Simulation summary

Task: estimate the DFT-r2SCAN result for V₄ZnGeN₂ (P-6m2).
Answer: worst-axis resistivity scaling figure of merit ρ0 × λ 90.9 ×10⁻¹⁶ Ω m²

Task: estimate the DFT-HSE06 result for Sr₂BiScO₆ (P2₁/c).
Answer: theoretical VBM–CBM gap 3.71 eV

Task: estimate the r²SCAN+rVV10 shifted to the HSE06 gap result for C15H10BrFO3S (P-1).
Answer: refractive index (589 nm, nearly ⊥ bc plane) 1.73, refractive index at 589 nm in a direction 22° from the b axis 1.83 and principal refractive index at 589 nm (axis inclined 8° to c) 2.06

Q: What does DFT-r2SCAN give for AgInGa (Pmmm)?
A: The formation energy per atom is 0.02 eV/atom.